formula; case; functional; remark; lowest-formation-energy charge state with the Fermi level at the valence band edge of amorphous InGa3Zn2O8 [e]; stable defect charge for the Fermi level at the bottom of the conduction band of amorphous InGa3Zn2O8 [e]
near-interfacial O_i defect in an a-Al2O3/a-InGa3Zn2O8 stack; host a-InGa3Zn2O8, depth from interface 2: 1.6 Å, bonded neighbors: 1 O at q = +2, 2 Ga and 1 Zn at q = -2; TASK; "one site in one model; shallow levels aren't counted; includes a wider rearrangement of the stack"; 2; -2
O vacancy with added S near the amorphous HfO2/amorphous InGa3Zn2O8 interface; distance from interface 1 into the amorphous HfO2: 0.2 Å; TASK; "one site in one model; shallow levels aren't counted; includes a wider rearrangement of the stack"; 4; 0.00